First-principles data

TiC (Fm-3m), Be on Ti's site by optB86b-vdW on r2SCAN geometries (remark: not checked against measurements) → solution energy of Be relative to bulk Be and bulk Ti 5.21 eV
the gas-phase abstraction SiH2I2 + O → SiHI2 + OH by CCSD(T)//ωB97X-D3(BJ) → enthalpy change of the reaction at 298 K -59.2 kJ/mol
polar orthorhombic hafnium dioxide (#29), complex of a La substitutional on Hf and a La substitutional on Hf, charge -1, spin 1/2, about C1 symmetry, nucleus: Hf with 7 O at 1.99 to 2.23 Å, 2.2 Å from the atom with the most spin by r2SCAN on HSE06 geometries (remark: this charge is never the stable one; the defect's images may have set the spin's place; the electron may be partly the host's own; the isotropic part lacks core polarization) → ¹⁷⁷Hf isotropic hyperfine parameter a_iso -22.5 MHz, dipolar ¹⁷⁷Hf hyperfine coupling constant T (A∥ = a_iso + 2T) -0.69 MHz
a single Co adatom on Al(111) with Bi in a quarter of its top layer by transition-state theory on PBEsol (remark: not checked against measurements; the adatom is metastable, as it's lower once it enters or rearranges the surface; the adatom is partly embedded, or the surface buckles under it; the added element's arrangement is assumed; the prefactor is assumed, and may be tenfold off) → exchange frequency per pathway with a surface atom at 25 °C 3.2e+10 s⁻¹, exchange frequency per pathway with a surface atom at 100 °C 1.2e+11 s⁻¹